We ran PBEsol ΔSCF on r²SCAN+rVV10 geometries on a surface Ru atom (bonded to O and 9 Ru, and to O of the adsorbate; 1.1 Å below the adsorbate-free surface's top heavy atom; one of 2 alike) beside intact adsorbed MoO2Cl2 on Ru(0001), with a quarter layer of O in hcp hollows (2×2) (coverage 0.99 per nm²) (remark: its lab check passed, but had no case like this; at best metastable, as a reacted form is lower) and found that its binding energy of the Ru 3d5/2 photoemission line (zero at the Fermi level, calibrated using one measured line) is 280.15 eV and its Ru 3d5/2 core-level shift with respect to the substrate line is 0.15 eV.

When interstitial H in amorphous InGaZnO4 (cooling rate of 270 × 10¹² K/s) (structure 8, 168 atoms per cell, EF = EC, μ = ½E(H2)) is calculated with DFT-r2SCAN (remark: a learned potential made the glass; not checked against measurements), the formation energy E^f[X^q] of the lowest-energy site, q = +1 is -1.14 eV and the most-stable-site formation energy (charge -1, only hydridic H counted at -1) is 0.85 eV.